Relaxed structures from a DFT study of these cases:
- an O vacancy with added 2 F near the interface of orthorhombic Hf0.5Zr0.5O2(100) on amorphous Al2O3
- an O vacancy near the interface of orthorhombic Hf0.5Zr0.5O2(100) on amorphous Al2O3

They can include metastable forms and reference structures, such as a clean host or a free molecule. Learned potentials proposed many of the starting structures, and made any amorphous part.

A periodic cell (Al54F2Hf25O180Zr25, charge +1, net moment 1 μB), relaxed in r2SCAN:
286
Lattice="11.3069 0 0 0.0483 11.343 0 0 0 24.4208" pbc="T T T"
O 7.121 3.945 0.014
O 6.192 1.593 0.063
O 3.624 8.167 0.104
O 7.543 8.69 0.114
O 4.493 10.764 0.072
O 1.402 3.385 0.159
O 4.706 4.482 0.21
O 8.627 6.115 0.155
O 10.093 10.072 0.38
O 9.008 2.177 0.517
O 11.139 6.443 0.508
O 1.824 10.972 0.506
Zr 6.437 11.099 0.912
Zr 1.925 1.627 1.124
Zr 8.87 4.248 1.137
Zr 4.157 6.381 1.051
Zr 11.116 8.312 1.223
Hf 5.555 3.044 1.444
Hf 1.088 5.06 1.414
Hf 3.269 9.732 1.446
Hf 9.887 0.619 1.542
Hf 7.562 7.215 1.504
O 3.802 1.825 1.785
O 8.178 10.948 1.952
O 10.66 4.05 2.064
O 1.566 8.601 2.053
O 5.937 6.174 2.227
O 9.456 7.927 2.416
O 0.429 1.147 2.491
O 7.318 3.424 2.55
O 2.807 5.649 2.531
O 5.105 10.224 2.456
O 6.084 1.228 2.68
O 3.885 8.008 2.72
O 1.643 3.409 2.78
O 8.38 5.678 2.793
O 10.595 10.277 2.846
O 0.388 6.42 3.089
O 7.111 8.546 3.104
O 2.659 10.958 3.098
O 9.408 1.766 3.217
O 4.886 3.942 3.208
Zr 4.363 0.668 3.696
Zr 8.815 9.683 3.69
Zr 11.153 2.916 3.77
Zr 2.13 7.449 3.774
Zr 6.597 5.149 3.86
Hf 7.567 1.87 4.057
Hf 3.083 4.11 4.104
Hf 9.892 6.397 4.059
Hf 5.341 8.684 4.072
Hf 0.818 10.926 4.077
O 3.181 2.043 4.612
O 10.009 4.366 4.648
O 0.958 8.888 4.629
O 7.719 11.143 4.605
O 5.455 6.643 4.695
O 0.162 1.309 5.127
O 2.427 5.856 5.139
O 9.23 8.127 5.087
O 4.702 10.425 5.11
O 6.952 3.562 5.188
O 5.809 1.345 5.354
O 1.322 3.585 5.403
O 8.101 5.87 5.378
O 3.566 8.165 5.36
O 10.37 10.409 5.401
O 8.85 2.061 5.817
O 4.358 4.327 5.837
O 11.139 6.595 5.807
O 6.632 8.884 5.804
O 2.096 11.112 5.824
Zr 1.968 1.824 6.391
Zr 8.766 4.126 6.397
Zr 4.242 6.409 6.397
Zr 11.027 8.671 6.367
Zr 6.524 10.946 6.365
Hf 10.009 0.663 6.69
Hf 5.513 2.921 6.732
Hf 0.989 5.183 6.718
Hf 7.786 7.464 6.703
Hf 3.285 9.738 6.716
O 3.805 1.759 7.282
O 10.603 4.025 7.28
O 6.097 6.309 7.261
O 1.564 8.604 7.269
O 8.348 10.856 7.273
O 0.474 1.161 7.737
O 2.756 5.702 7.743
O 7.278 3.468 7.775
O 9.551 8.001 7.761
O 5.068 10.252 7.787
O 6.17 1.2 8.012
O 8.475 5.726 7.984
O 3.939 7.996 7.969
O 10.701 10.25 7.98
O 1.629 3.438 8.053
O 9.416 1.807 8.461
O 4.911 4.036 8.496
O 0.396 6.315 8.463
O 7.197 8.563 8.469
O 2.704 10.848 8.49
Zr 4.402 0.645 9.024
Zr 11.111 2.929 9.037
Zr 6.647 5.229 9.013
Zr 2.13 7.459 8.976
Zr 8.908 9.773 9.013
Hf 9.907 6.434 9.348
Hf 0.836 10.904 9.276
Hf 7.612 1.943 9.377
Hf 3.104 4.077 9.358
Hf 5.401 8.661 9.37
O 3.198 2.036 9.917
O 5.387 6.622 9.863
O 0.92 8.88 9.887
O 7.734 11.221 9.91
O 10.03 4.405 9.953
O 0.19 1.268 10.314
O 2.438 5.803 10.303
O 7 3.662 10.363
O 9.336 8.191 10.417
O 8.095 5.968 10.544
O 4.777 10.4 10.481
O 3.469 8.165 10.557
O 10.311 10.511 10.568
O 5.768 1.419 10.682
O 1.31 3.576 10.736
O 8.862 2.081 11.129
O 6.728 8.905 11.082
O 4.335 4.294 11.241
O 11.124 6.66 11.233
O 2.117 11.005 11.186
Zr 1.89 1.671 11.525
Zr 8.637 4.221 11.649
Zr 4.09 6.355 11.566
Zr 11.072 8.84 11.621
Zr 6.623 10.99 11.622
Hf 8.003 7.524 11.944
Hf 0.888 5.15 11.965
Hf 3.393 9.627 12.019
Hf 10.022 0.705 12.119
Hf 5.374 2.814 12.216
O 6.125 6.583 12.387
O 10.466 4.191 12.627
O 8.473 10.733 12.646
O 1.568 8.61 12.724
O 3.444 1.993 12.765
O 0.391 1.685 12.929
O 2.426 6.156 12.853
O 4.35 7.912 12.947
O 7.126 3.479 12.977
F 5.202 10.178 13.032
O 11.146 10.477 13.015
O 8.34 5.803 13.103
O 6.197 1.024 13.205
O 9.734 8.215 13.205
O 7.356 8.362 13.742
O 1.4 3.923 13.773
O 9.403 2.008 13.859
Al 10.956 3.023 13.905
Al 5.784 7.599 13.977
O 2.912 10.308 13.954
O 4.536 3.766 14.092
Al 1.769 7.359 14.058
Al 8.59 9.623 14.082
Al 2.932 3.002 14.154
Al 1.142 10.144 14.155
Al 7.871 2.704 14.366
O 0.348 6.328 14.521
Al 7.849 5.752 14.805
O 6.035 6.007 14.842
Al 6.242 0.386 14.867
Al 10.364 7.64 14.877
F 3.054 7.935 15.057
O 0.636 8.673 15.129
Al 3.989 9.644 15.249
O 7.632 10.636 15.221
Al 4.585 5.032 15.285
O 8.183 4.134 15.409
Al 1.059 4.882 15.442
O 6.877 1.875 15.544
O 2.831 5.405 15.52
O 5.395 8.512 15.453
O 2.34 2.339 15.58
O 10.878 3.822 15.563
O 9.683 9.323 15.56
O 0.83 11.171 15.62
O 9.049 6.701 15.74
O 4.896 11.209 15.754
Al 1.671 1.098 16.505
Al 11.203 9.91 16.505
Al 9.452 3.962 16.658
O 3.109 9.854 16.738
Al 8.438 10.25 16.805
O 4.611 4.812 17.031
Al 6.219 8.164 17.002
Al 7.382 1.939 17.218
O 9.134 2.299 17.208
O 1.161 5.179 17.278
Al 2.978 5.515 17.443
O 6.741 6.46 17.413
O 7.903 8.653 17.393
O 9.999 10.902 17.462
Al 4.331 11.047 17.474
O 7.45 0.231 17.723
Al 8.614 6.901 17.693
O 2.835 0.741 17.805
O 0.537 1.528 17.787
Al 6.099 4.84 17.943
O 3.208 7.217 17.882
Al 2.472 8.777 17.884
O 0.748 9.169 17.931
O 5.312 9.361 17.89
O 6.577 3.179 18.041
O 9.014 5.062 17.979
Al 10.187 1.203 18.138
O 10.366 7.125 18.308
Al 0.249 5.814 18.631
O 5.131 0.282 18.93
Al 1.701 1.096 19.177
O 3.118 5.199 19.325
Al 6.973 0.027 19.42
Al 11.339 8.296 19.36
O 1.263 6.972 19.515
O 3.129 9.249 19.568
Al 4.996 9.192 19.571
O 5.9 4.966 19.689
O 7.998 6.811 19.732
O 10.16 2.031 19.752
O 1.672 2.786 19.836
O 10.858 4.688 19.796
Al 3.116 6.963 19.828
Al 9.056 5.109 19.977
O 4.959 7.482 19.96
O 0.575 11.209 20.008
O 8.726 0.087 20.146
O 9.851 8.888 20.178
O 6.793 1.573 20.342
O 4.486 2.795 20.298
O 8.15 3.659 20.332
Al 3.062 3.781 20.306
O 6.39 9.97 20.323
Al 4.558 1.048 20.41
Al 0.044 3.129 20.411
Al 6.302 3.354 20.397
Al 6.332 6.477 20.37
O 2.862 0.496 20.451
Al 8.581 1.905 20.652
Al 2.049 10.255 20.729
Al 10.267 10.592 20.667
O 0.863 8.923 20.976
Al 8.916 7.69 21.161
O 9.332 5.983 21.574
O 3.068 7.111 21.794
O 5.057 0.274 21.955
O 2.521 4.257 21.971
O 7.757 8.726 22.041
O 0.177 2.72 22.126
O 6.462 6.264 22.096
Al 6.372 10.264 22.082
O 6.208 3.529 22.234
O 2.859 10.046 22.338
O 8.712 2.039 22.421
O 0.48 6.35 22.438
Al 0.283 8.111 22.416
O 10.339 10.559 22.418
O 5.324 8.877 22.563
Al 2.125 5.864 22.663
Al 3.63 8.509 22.8
Al 1.761 2.935 22.909
O 9.878 7.982 22.911
Al 3.677 0.118 23.064
Al 6.62 7.781 23.133
O 2.72 1.555 23.348
Al 7.232 2.494 23.33
Al 10.069 5.99 23.297
Al 10.162 2.452 23.433
Al 6.059 4.978 23.387
Al 8.872 9.588 23.413
O 7.454 10.868 23.384
O 10.043 4.216 23.772
O 0.845 8.934 23.828
Al 0.262 10.675 23.825
O 11.155 1.09 24.239
O 5.929 6.684 24.339
O 2.424 5.828 24.384

A periodic cell (Al54F2Hf25O180Zr25, charge +1, net moment 1 μB), relaxed in r2SCAN:
286
Lattice="11.3069 0 0 0.0483 11.343 0 0 0 24.4208" pbc="T T T"
O 6.2 1.602 0.084
O 7.12 3.985 0.051
O 3.629 8.197 0.089
O 7.502 8.737 0.13
O 4.495 10.784 0.073
O 1.411 3.426 0.165
O 4.696 4.497 0.213
O 8.643 6.138 0.207
O 10.091 10.122 0.373
O 8.95 2.176 0.462
O 11.152 6.49 0.522
O 1.819 11.006 0.523
Zr 6.434 11.101 0.93
Zr 4.15 6.405 1.05
Zr 1.922 1.665 1.135
Zr 8.863 4.26 1.175
Zr 11.109 8.377 1.233
Hf 5.544 3.05 1.449
Hf 1.087 5.081 1.423
Hf 3.264 9.746 1.445
Hf 9.881 0.64 1.539
Hf 7.546 7.234 1.512
O 3.8 1.827 1.791
O 8.184 10.96 1.958
O 10.664 4.047 2.067
O 1.565 8.607 2.056
O 5.935 6.171 2.226
O 9.458 7.932 2.414
O 0.426 1.146 2.492
O 2.813 5.644 2.521
O 5.103 10.218 2.452
O 7.316 3.415 2.554
O 6.079 1.219 2.685
O 3.881 8.007 2.712
O 1.647 3.402 2.771
O 8.372 5.682 2.803
O 10.602 10.27 2.832
O 0.394 6.402 3.101
O 7.112 8.552 3.112
O 2.662 10.944 3.112
O 9.404 1.781 3.198
O 4.887 3.937 3.208
Zr 4.367 0.648 3.71
Zr 8.827 9.67 3.7
Zr 11.166 2.9 3.776
Zr 2.133 7.435 3.778
Zr 6.594 5.137 3.866
Hf 7.567 1.85 4.058
Hf 3.086 4.092 4.103
Hf 9.895 6.38 4.063
Hf 5.338 8.666 4.078
Hf 0.825 10.904 4.083
O 3.186 2.025 4.613
O 10.018 4.349 4.647
O 0.956 8.864 4.633
O 7.731 11.123 4.612
O 5.446 6.629 4.683
O 0.163 1.281 5.12
O 2.426 5.831 5.119
O 9.229 8.104 5.088
O 4.703 10.399 5.114
O 6.955 3.534 5.176
O 5.813 1.31 5.348
O 1.323 3.557 5.389
O 8.106 5.842 5.371
O 3.562 8.138 5.368
O 10.375 10.376 5.404
O 8.86 2.025 5.807
O 4.367 4.298 5.822
O 11.138 6.572 5.807
O 6.633 8.854 5.801
O 2.1 11.079 5.828
Zr 1.967 1.791 6.394
Zr 8.773 4.093 6.393
Zr 4.244 6.374 6.397
Zr 11.028 8.636 6.382
Zr 6.53 10.909 6.372
Hf 9.999 0.621 6.698
Hf 5.515 2.881 6.72
Hf 0.981 5.148 6.706
Hf 7.787 7.431 6.697
Hf 3.276 9.701 6.733
O 6.108 6.263 7.226
O 3.806 1.715 7.286
O 10.609 3.976 7.279
O 1.554 8.584 7.291
O 8.347 10.807 7.286
O 0.475 1.102 7.724
O 7.286 3.412 7.742
O 2.751 5.654 7.692
O 9.549 7.956 7.768
O 5.073 10.198 7.793
O 6.177 1.15 8
O 1.638 3.377 8.024
O 8.489 5.675 7.968
O 3.922 7.955 7.987
O 10.684 10.195 8.006
O 0.397 6.285 8.445
O 9.424 1.764 8.453
O 4.926 3.984 8.464
O 7.192 8.508 8.456
O 2.706 10.801 8.507
Zr 4.419 0.584 9.026
Zr 11.129 2.858 9.026
Zr 6.663 5.172 8.984
Zr 2.139 7.377 8.994
Zr 8.89 9.703 9.05
Hf 3.125 3.992 9.327
Hf 9.908 6.397 9.349
Hf 0.837 10.805 9.283
Hf 7.625 1.884 9.37
Hf 5.403 8.601 9.38
O 5.394 6.551 9.795
O 3.217 1.952 9.932
O 0.97 8.808 9.943
O 7.743 11.179 9.922
O 10.092 4.376 9.966
O 2.47 5.71 10.206
O 0.208 1.171 10.293
O 7.053 3.608 10.31
O 9.328 8.121 10.443
O 8.086 5.908 10.516
O 4.748 10.344 10.503
O 3.533 8.06 10.641
O 10.317 10.422 10.609
O 5.785 1.371 10.671
O 1.316 3.461 10.673
O 6.77 8.893 11.02
O 8.9 2.018 11.12
O 4.376 4.186 11.192
O 11.143 6.617 11.2
O 2.114 10.898 11.244
Zr 1.893 1.572 11.516
Zr 8.635 4.173 11.626
Zr 4.19 6.241 11.568
Zr 6.59 10.906 11.605
Zr 11.072 8.748 11.676
Hf 0.833 5.028 11.849
Hf 7.928 7.418 11.959
Hf 10.014 0.619 12.124
Hf 3.325 9.499 12.071
Hf 5.332 2.714 12.232
O 6.008 6.683 12.326
O 10.463 4.103 12.596
O 2.441 5.862 12.669
O 8.439 10.698 12.67
O 3.399 1.963 12.797
O 0.394 1.608 12.903
O 7.117 3.356 12.933
O 1.541 8.487 12.882
F 5.208 9.816 13.012
O 8.394 5.725 13.068
O 11.167 10.401 13.059
O 5.987 0.857 13.183
O 9.736 8.185 13.244
O 3.953 7.647 13.291
O 1.368 3.872 13.735
O 7.329 8.259 13.777
O 9.422 1.956 13.871
Al 10.979 2.954 13.866
Al 2.219 7.054 13.947
Al 5.679 7.564 13.927
O 2.92 10.268 13.993
O 4.529 3.737 14.117
Al 8.531 9.562 14.087
Al 2.908 3.003 14.158
Al 1.147 10.092 14.224
Al 7.928 2.731 14.346
O 0.495 6.435 14.539
Al 7.865 5.793 14.741
O 6.039 5.993 14.841
Al 6.207 0.397 14.869
Al 10.457 7.674 14.888
O 7.521 10.581 15.2
Al 4.576 5.047 15.268
O 2.816 5.498 15.348
Al 4.06 9.759 15.274
O 8.216 4.166 15.364
Al 1.046 4.885 15.365
F 2.807 7.915 15.406
O 6.909 1.874 15.46
O 10.906 3.781 15.494
O 5.319 8.481 15.454
O 0.632 8.795 15.49
O 9.642 9.408 15.533
O 2.33 2.448 15.647
O 0.791 11.275 15.598
O 9.07 6.762 15.678
O 4.881 11.278 15.817
Al 1.634 1.173 16.526
Al 11.06 10.105 16.525
Al 9.505 3.921 16.56
O 3.079 9.893 16.72
Al 8.344 10.297 16.778
Al 1.959 8.609 16.911
O 4.501 4.996 17.045
Al 6.198 8.18 16.997
Al 7.347 1.985 17.152
O 9.096 2.331 17.223
O 1.101 5.187 17.224
O 6.806 6.457 17.418
O 7.872 8.681 17.364
Al 2.857 5.568 17.527
Al 8.663 6.959 17.546
Al 4.239 11.028 17.538
O 9.863 11.005 17.462
O 7.338 0.283 17.678
O 2.786 0.785 17.829
O 0.471 1.542 17.811
O 6.545 3.29 17.84
O 9.457 5.154 17.793
Al 6.014 4.904 17.937
O 2.757 7.334 17.878
O 0.684 9.356 17.923
O 5.287 9.384 17.882
Al 10.116 1.256 18.217
O 10.341 7.336 18.191
Al 11.178 5.757 18.402
O 5.067 0.279 18.982
Al 1.642 1.141 19.197
Al 11.314 8.425 19.285
Al 6.933 0.1 19.393
O 3.126 5.363 19.351
O 1.187 6.971 19.391
Al 5.027 9.231 19.587
O 5.877 4.953 19.691
O 10.171 2.183 19.773
O 1.666 2.892 19.793
O 8.066 6.74 19.799
Al 3.11 7.24 19.835
O 5.031 7.473 19.81
O 10.814 4.852 19.919
O 3.261 9.187 19.881
O 8.769 0.205 20.03
O 0.537 11.23 20.032
O 9.829 8.932 20.204
O 6.801 1.65 20.292
O 4.452 2.845 20.327
O 8.111 3.736 20.323
Al 3.058 3.898 20.288
Al 9.042 5.179 20.26
O 6.453 10.019 20.315
Al 4.474 1.087 20.424
Al 0.066 3.26 20.433
Al 6.339 6.469 20.358
O 2.792 0.55 20.47
Al 6.261 3.389 20.492
Al 8.582 1.992 20.629
Al 2.066 10.255 20.729
Al 10.236 10.651 20.671
O 0.867 8.886 20.929
Al 8.921 7.739 21.23
O 9.26 6.034 21.778
O 3.052 7.176 21.79
O 5.025 0.305 21.942
O 2.526 4.322 21.967
O 0.209 2.792 22.132
O 6.39 6.278 22.092
O 7.728 8.738 22.061
Al 6.352 10.309 22.073
O 6.241 3.522 22.293
O 8.745 2.097 22.39
O 0.468 6.399 22.435
Al 0.271 8.16 22.415
O 2.773 10.128 22.407
O 10.331 10.61 22.414
O 5.293 8.918 22.523
Al 2.124 5.925 22.66
Al 3.592 8.586 22.787
Al 1.793 2.995 22.92
O 9.876 8.062 22.94
Al 3.663 0.162 23.088
Al 6.571 7.812 23.129
O 2.738 1.613 23.37
Al 7.318 2.498 23.421
Al 10.188 2.492 23.424
Al 6.051 4.989 23.41
Al 10.09 6.032 23.407
Al 8.851 9.631 23.431
O 7.453 10.91 23.36
O 10.061 4.24 23.817
O 0.839 8.974 23.828
Al 0.275 10.721 23.817
O 11.159 1.137 24.241
O 5.937 6.705 24.349
O 2.416 5.866 24.382

A periodic cell (Al54F2Hf25O180Zr25, charge +1, net moment 1 μB), relaxed in r2SCAN:
286
Lattice="11.3069 0 0 0.0483 11.343 0 0 0 24.4208" pbc="T T T"
O 7.128 3.968 0.027
O 6.204 1.606 0.066
O 8.634 6.133 0.148
O 3.633 8.184 0.107
O 7.547 8.709 0.118
O 4.506 10.776 0.082
O 1.411 3.41 0.157
O 4.712 4.495 0.209
O 10.105 10.09 0.385
O 9.009 2.189 0.504
O 11.148 6.461 0.501
O 1.84 10.995 0.505
Zr 6.445 11.112 0.928
Zr 1.931 1.653 1.129
Zr 8.88 4.263 1.14
Zr 4.163 6.393 1.055
Zr 11.122 8.328 1.23
Hf 5.559 3.053 1.444
Hf 1.092 5.074 1.413
Hf 9.893 0.63 1.544
Hf 7.569 7.225 1.504
Hf 3.274 9.743 1.453
O 3.808 1.83 1.785
O 8.188 10.958 1.958
O 10.669 4.053 2.063
O 1.571 8.612 2.058
O 5.95 6.172 2.217
O 9.462 7.93 2.413
O 0.436 1.145 2.489
O 7.327 3.422 2.547
O 2.813 5.648 2.523
O 5.112 10.224 2.46
O 6.088 1.227 2.679
O 3.889 8.008 2.72
O 1.651 3.404 2.77
O 8.389 5.681 2.786
O 10.599 10.278 2.85
O 0.392 6.425 3.082
O 7.115 8.549 3.102
O 2.665 10.953 3.107
O 9.415 1.771 3.212
O 4.893 3.945 3.204
Zr 4.372 0.658 3.706
Zr 8.824 9.676 3.698
Zr 11.166 2.906 3.771
Zr 2.137 7.443 3.778
Zr 6.606 5.143 3.857
Hf 7.575 1.86 4.056
Hf 3.089 4.099 4.1
Hf 9.899 6.388 4.06
Hf 5.346 8.674 4.077
Hf 0.826 10.911 4.085
O 3.187 2.032 4.611
O 10.022 4.356 4.648
O 0.965 8.874 4.638
O 7.731 11.133 4.611
O 5.455 6.632 4.681
O 0.165 1.292 5.124
O 2.428 5.839 5.119
O 9.233 8.112 5.086
O 4.705 10.409 5.114
O 6.959 3.546 5.177
O 5.815 1.324 5.347
O 1.325 3.568 5.393
O 8.111 5.852 5.369
O 3.57 8.146 5.371
O 10.379 10.387 5.414
O 8.859 2.039 5.815
O 4.366 4.308 5.824
O 11.144 6.581 5.803
O 6.64 8.867 5.797
O 2.102 11.093 5.829
Zr 1.967 1.804 6.392
Zr 8.774 4.105 6.395
Zr 4.248 6.383 6.395
Zr 11.029 8.647 6.383
Zr 6.53 10.925 6.37
Hf 10.002 0.635 6.702
Hf 5.518 2.895 6.722
Hf 0.985 5.161 6.708
Hf 7.788 7.442 6.698
Hf 3.277 9.713 6.729
O 6.109 6.273 7.23
O 3.806 1.734 7.282
O 10.607 3.998 7.287
O 1.555 8.594 7.291
O 8.347 10.827 7.287
O 0.475 1.122 7.734
O 2.752 5.673 7.698
O 7.286 3.432 7.756
O 9.546 7.971 7.767
O 5.069 10.218 7.79
O 6.176 1.17 8.003
O 1.633 3.399 8.035
O 8.484 5.692 7.979
O 3.924 7.972 7.991
O 10.684 10.21 8.009
O 9.424 1.785 8.463
O 4.923 4 8.47
O 0.395 6.303 8.451
O 7.187 8.529 8.451
O 2.701 10.818 8.501
Zr 4.408 0.607 9.022
Zr 11.125 2.885 9.035
Zr 6.656 5.188 8.995
Zr 2.14 7.4 8.994
Zr 8.884 9.724 9.048
Hf 3.12 4.019 9.335
Hf 0.833 10.837 9.283
Hf 7.622 1.909 9.375
Hf 9.907 6.41 9.352
Hf 5.4 8.628 9.377
O 5.396 6.578 9.797
O 3.2 1.975 9.925
O 0.96 8.832 9.941
O 7.739 11.208 9.918
O 10.078 4.389 9.98
O 2.467 5.74 10.216
O 0.195 1.2 10.309
O 7.037 3.626 10.342
O 9.325 8.136 10.437
O 8.084 5.92 10.538
O 4.747 10.37 10.494
O 3.527 8.092 10.649
O 10.299 10.452 10.601
O 5.776 1.394 10.666
O 1.314 3.498 10.701
O 6.781 8.923 11.013
O 8.895 2.048 11.138
O 4.379 4.22 11.191
O 11.143 6.635 11.215
O 2.108 10.924 11.221
Zr 1.883 1.596 11.52
Zr 8.645 4.189 11.649
Zr 4.183 6.277 11.568
Zr 6.581 10.937 11.598
Zr 11.064 8.781 11.652
Hf 0.849 5.07 11.889
Hf 7.908 7.44 11.956
Hf 10.024 0.656 12.141
Hf 3.317 9.543 12.083
Hf 5.353 2.751 12.213
O 5.996 6.722 12.333
O 10.476 4.144 12.636
O 2.47 5.886 12.688
O 8.429 10.743 12.677
O 3.419 1.97 12.766
O 0.396 1.664 12.929
O 1.514 8.511 12.896
O 7.125 3.385 12.965
F 5.212 9.847 12.98
O 11.171 10.435 13.02
O 8.405 5.756 13.099
O 6.01 0.891 13.183
O 9.69 8.19 13.222
O 3.943 7.699 13.31
O 1.393 3.895 13.806
O 7.311 8.295 13.788
O 9.433 1.995 13.909
Al 10.978 3.006 13.925
Al 5.662 7.611 13.934
Al 2.281 7.075 14
O 2.891 10.323 13.978
Al 2.922 2.967 14.144
O 4.516 3.749 14.1
Al 8.508 9.602 14.066
Al 1.11 10.002 14.202
Al 7.92 2.736 14.381
O 0.527 6.369 14.456
Al 10.409 7.406 14.707
Al 7.833 5.788 14.761
O 6.038 6.023 14.818
Al 6.186 0.392 14.862
Al 4.603 5.064 15.23
O 7.481 10.554 15.249
O 2.891 5.68 15.332
F 2.511 8.223 15.337
O 0.152 8.749 15.324
Al 3.907 9.697 15.33
O 8.172 4.171 15.411
Al 1.095 4.907 15.399
O 6.908 1.856 15.495
O 5.241 8.48 15.468
O 9.65 9.742 15.464
O 2.334 2.404 15.62
O 10.88 3.891 15.571
O 9.081 6.723 15.695
O 0.898 11.136 15.66
O 4.845 11.268 15.774
Al 1.704 1.117 16.524
Al 11.149 10.059 16.623
Al 9.447 4.008 16.651
Al 8.369 10.331 16.83
O 3.127 9.969 16.866
O 4.557 4.859 16.983
Al 6.207 8.2 16.964
Al 7.373 1.991 17.183
O 9.129 2.343 17.214
O 1.252 5.254 17.219
O 7.929 8.672 17.317
O 6.736 6.5 17.393
Al 3.018 5.64 17.463
Al 4.347 11.14 17.516
O 9.927 10.954 17.578
O 7.396 0.297 17.726
Al 8.627 6.944 17.677
O 2.876 0.875 17.843
O 0.528 1.505 17.79
O 6.548 3.241 17.949
Al 6.061 4.891 17.912
O 3.277 7.315 17.898
Al 2.461 8.838 17.938
O 5.387 9.43 17.89
O 9.033 5.117 17.963
O 0.749 9.275 17.99
Al 10.17 1.268 18.186
O 10.388 7.175 18.291
Al 0.291 5.876 18.584
O 5.124 0.301 18.999
Al 1.703 1.151 19.197
O 3.143 5.279 19.328
Al 6.979 0.096 19.447
Al 11.34 8.344 19.372
O 1.301 7.046 19.463
O 3.156 9.285 19.614
Al 5.039 9.259 19.568
O 5.898 5.007 19.665
O 8.018 6.852 19.717
O 10.175 2.127 19.765
O 1.681 2.856 19.814
O 10.894 4.758 19.757
Al 3.157 7.048 19.852
Al 9.079 5.167 19.951
O 4.999 7.545 19.968
O 0.576 11.266 20.047
O 8.746 0.171 20.134
O 9.848 8.935 20.18
O 6.806 1.649 20.335
O 4.491 2.849 20.311
O 8.15 3.73 20.313
Al 3.073 3.845 20.293
O 6.44 10.019 20.34
Al 0.068 3.211 20.42
Al 6.303 3.416 20.429
Al 6.354 6.513 20.361
O 2.851 0.551 20.482
Al 4.543 1.102 20.451
Al 8.591 1.985 20.651
Al 10.264 10.641 20.677
Al 2.051 10.299 20.754
O 0.869 8.953 20.983
Al 8.93 7.724 21.166
O 9.356 6.016 21.56
O 3.083 7.152 21.796
O 5.065 0.309 21.971
O 2.536 4.297 21.965
O 7.767 8.745 22.049
O 0.202 2.768 22.125
O 6.476 6.284 22.087
Al 6.383 10.296 22.098
O 6.228 3.556 22.25
O 8.73 2.087 22.414
O 0.494 6.379 22.427
Al 0.293 8.139 22.423
O 2.864 10.083 22.356
O 10.338 10.583 22.426
O 5.335 8.908 22.566
Al 2.139 5.901 22.664
Al 3.642 8.546 22.811
Al 1.787 2.971 22.912
O 9.889 8.005 22.913
Al 3.687 0.146 23.089
Al 6.627 7.802 23.132
Al 10.079 6.014 23.298
O 2.741 1.591 23.355
Al 7.26 2.514 23.355
Al 10.183 2.479 23.432
Al 6.072 5.003 23.397
Al 8.88 9.609 23.422
O 7.472 10.894 23.391
O 10.054 4.239 23.772
O 0.855 8.956 23.834
Al 0.274 10.697 23.832
O 11.167 1.114 24.236
O 5.932 6.701 24.331
O 2.431 5.851 24.383
